DFT results

Crystal & System & Method & Remark & Result \\
\hline
Ru(0001) (clean surface) & tricarbonyl(1,3-cyclohexadiene)ruthenium adsorbed on a full inhibitor layer of aniline (bound by aniline → C6H6N* + ½ H2; 1.9 per nm²), less one molecule per cell,, cell footprint 1.57 nm², gas pressure set to 10 Pa & transition-state theory on r2SCAN+rVV10 & not checked against measurements; with estimated vibrations & log10 θ$_{eq}$ of the intact molecule at 250 °C, neglecting reactions 0.0 \\
amorphous HfO$_{2}$ film on amorphous In$_{2}$O$_{3}$ & mean line of the regular O atoms inside the amorphous In2O3 in a stack & r2SCAN ΔSCF on HSE06 geometries & one small model of the interface & O 1s core-level binding energy referenced to the a-In$_{2}$O$_{3}$ VBM (calibrated against one experimental line) 528.15 eV \\
the reaction CHCHO* → C2H2* + O* on Ir(211) & - & harmonic transition-state theory on rev-vdW-DF2 & this method missed its lab check on barriers & log10 of the forward rate constant in s⁻¹ at 200 °C 2.8; log10 of the forward rate constant in s⁻¹ at 300 °C 4.5; log10 of the forward rate constant in s⁻¹ at 400 °C 5.7; log10 of the site-normalized backward rate constant in s⁻¹ at unit coverages, 300 °C -1.5 \\
gaseous GaH2(NiPr2) & name: (diisopropylamido)dihydridogallium & B2GP-PLYP-D3(BJ)//ωB97X-D3(BJ) & - & vertical ionization energy 7.95 eV \\
gaseous SiHMe2 & name: hydridodimethylsilicon & ωB97M-V//ωB97X-D3(BJ) & - & Si 3p component of the MO hosting the attached electron after geometry relaxation of the anion 65 %; Si 3s component of the MO hosting the attached electron after geometry relaxation of the anion 19 %; H 1s component of the MO hosting the attached electron after geometry relaxation of the anion 8 %; C 2p component of the MO hosting the attached electron after geometry relaxation of the anion 4 %; RMS radius of the excess-electron orbital in the relaxed anion 1.9 Å \\
TS1 structure on the aqueous-phase pathway for Si–N scission of Si(OH)$_{3}$-NHSi(CH$_{3}$)$_{3}$ (a molecular model of SiCN) by the OH⁻ anion & 3 further explicit waters, etchant at 1 mol/L, associative path; at this point: Si-O forms & B3LYP-D4/C-PCM & - & internuclear distance of the scissile Si–N bond to the leaving group 1.724 Å; modulus of the imaginary frequency ω$_{i}$ 192 cm⁻¹; Si-O distance (forming bond) 2.373 Å; angle between the forming bond and the leaving-group bond 81 deg \\
the gas-phase dissociative electron attachment e⁻ + TaCl4(NHMe) → TaCl3(NHMe)⁻ + Cl & - & B2GP-PLYP-D3(BJ)//ωB97X-D3(BJ) & not checked against measurements; a ground state's spin is unsure & reaction threshold energy from thermochemistry at 0 K 2.76 eV \\
bare Mo(110) versus amorphous Si3N4 with 4.3 NH2 and 4.3 NH per nm² & initial uptake of Mo(CO)6 after the inhibitor HCOOH (100 Pa; a layer with a one-molecule gap in each cell wherever it stays), precursor at 10 Pa & transition-state theory on r2SCAN+rVV10 (no better than guessing on published processes) & this method missed its lab check on sticking probabilities; first steps on ideal surfaces, not a film's selectivity; one patch of a glass that a learned potential made; the slab has a lower form; this approach missed its lab check on selectivity & log10 of the uptake selectivity for Mo(110) over Si$_{3}$N$_{4}$ (ratio of rates) at 150 °C -2.9; log10 of the uptake selectivity for Mo(110) over Si$_{3}$N$_{4}$ (ratio of rates) at 250 °C -2.9 \\